Calculated properties

Within HSE06, a Ge(Si)[0] center (site 2 of 3) in tetragonal Ge4Si3 in No. 119 (70-atom supercell) is found to have a computed maximum bandgap in the neighbourhood of the Fermi energy of 0.871 eV and a computed electronic gap between occupied and empty levels of 0.871 eV.
Within AK13, YSc6InN8 in C2/m is found to have a computed maximum bandgap in the neighbourhood of the Fermi energy of 1.103 eV and a computed electronic gap between occupied and empty levels of 1.103 eV.
Within r²SCAN, tetragonal CoPt4Ni in No. 123 is found to have a min. optical phonon freq. at Γ (imag. as negative) of 63.59 cm⁻¹.
Within HSE06, a (010)-oriented orthorhombic Ir2Si surface in No. 62 (4.0-Å-thick slab) (remark: doubtful: it includes the strain energy of another functional's geometry) is found to have an E_surf of 2.63 J m⁻².
Within SevenNet-0 (machine-learned potential), W3CoNiAl3 in P-62c is found to have a compression modulus of 176 GPa.
Within TASK, orthorhombic U2CrN3 in No. 71 is found to have a density of states within about 0.4 eV of the Fermi energy of 1.105 states/eV per atom, a spin polarisation near the Fermi level of 65.71 % and a maximum atom-resolved spin moment of 2.554 Bohr magnetons.
Ti2CF2 in P-3m1 was studied in rVV10, where its volume per atom equals 11.4 Å^3/atom.
The (001) face of tetragonal plutonium ditelluride (PuTe2) in No. 129 (8.7-Å-thick slab) was studied in PBEsol, where its magnetization M equals 1.69 μ_B/atom.
Ca2Pt7GaSi3 in I-4m2 was studied in PBEsol, where its density of states within about 0.4 eV of the Fermi energy equals 0.281 states/eV per atom.
tetragonal HfCoAl2 in No. 123 was studied in HSE06, where its density of states within about 0.4 eV of the Fermi energy equals 0.394 states/eV per atom, its spin polarisation near the Fermi level equals -24.25 % and its maximum atom-resolved spin moment equals 1.366 Bohr magnetons.
Within PBEsol, a (11-20)-oriented rhombohedral CaPuO4 surface in No. 166 (7.7-Å-thick slab) is found to have a maximum atom-resolved spin moment of 2.299 Bohr magnetons.
monoclinic Sc2C3N6 in No. 12 was studied in r²SCAN, where its average bond length from Sc to its 7 closest atoms equals 2.293 Å.
Within r²SCAN, orthorhombic HfPt2Cu in No. 59 is found to have a density of states within about 0.2 eV of the Fermi energy of 0.358 states/eV per atom.
Within PET-MAD-S 1.6 (machine-learned potential), a V(C)[0] center (site 3 of 4) in monoclinic Zr3Ta5C8 in No. 12 (48-atom host supercell, chemical potentials taken from the elemental phases) is found to have a formation energy of 0.99 eV.
Within HSE06, orthorhombic Sc2PbZrO6 in No. 31 is found to have a computed maximum bandgap in the neighbourhood of the Fermi energy of 4.265 eV and a computed electronic gap between occupied and empty levels of 4.265 eV.
Within HISS, a (001)-oriented orthorhombic ThCrS3 surface in No. 62 (11.7-Å-thick slab) (remark: not the ground state; doubtful) is found to have an EA of 3.68 eV.